ZrCu₂Br₆ (P3̄, #147) / HSE06 / theoretical band gap 2.54 eV
Ag₂Te₃Se (P3̄m1, #164) / r²SCAN+rVV10, for the best-conducting or the mean polarisation / energy of the lowest plasmon for the best-conducting or the mean polarisation 16.05 eV
PdMg₄Ca (Cmcm, #63), wavelength: 532, thickness: 10 / PBEsol / yellowness b* 2 / chroma C* 2 / share of sunlight that a flat surface absorbs 19 % / transmittance of daylight through a film 10 nm thick 35 % / width of the hyperbolic range of photon energy 0.00 eV / contrast of the reflectance between polarisations at 532 nm 5 points
ScO₂H (R3m, #160) / a switching path (energies and Berry phases in r²SCAN+rVV10) / ideal switching field 14.6 MV/cm
HgB₂S₄ (P1̄, #2) / HSE06 / theoretical band gap 3.65 eV
Lu2IrPt (P4/mmm) / r²SCAN (remark: the magnetic order is undecided) / largest atomic moment 0.16 μB / magnetisation 0.00 T / size of the spin polarisation at Fermi level 0.0 % / lead of parallel spins over the best other order 0.0 meV per magnetic atom
LuCdIn2 (P4/mmm) / r²SCAN / net magnetic moment 0.00 μB/atom
kotoite (Mg₃B₂O₆) / r²SCAN, of the electrons alone, at long wavelengths / refractive index 1.658 / birefringence 0.019; vs experiment: refractive index = 1.6514 (kotoite, single crystal, at 589 nm, least principal value, artificial crystal, prism)
KPt4P2 (Cmmm) / r²SCAN, from the Fermi surface / mean plasma frequency 3.16 eV
PdMg₂ (Pnma, #62) / LDA / density 5.15 g/cm³ / states at Fermi level 0.36 per eV per atom
TlOH (P2₁3, #198) / r²SCAN+rVV10 / density 7.75 g/cm³ / cohesive energy 3.39 eV/atom; vs experiment: TlOH (phase not stated): density = 7.44 g/cm³ (298 K)
BeLiN (P4/nmm, #129) / r²SCAN / electronic permittivity 4.12 / lowest optical vibration at Γ 185 cm⁻¹ / highest vibration at Γ, with the longitudinal shift 972 cm⁻¹ / lowest polar vibration 185 cm⁻¹ / static birefringence 2.25
Cs₄N₉Br (P4₂/mmc, #131) / r²SCAN / density 3.60 g/cm³ / energy above competing phases 6 meV/atom / cohesive energy 3.82 eV/atom
HoBa₂SbO₆ (Fm3̄m, #225) / r²SCAN / formation energy -2.98 eV/atom
ZnTe2O5 (Pbcn) / r²SCAN / volume 14.7 Å³/atom
Al₄CaLi (R3̄m, #166) / r²SCAN / theoretical band gap 0.00 eV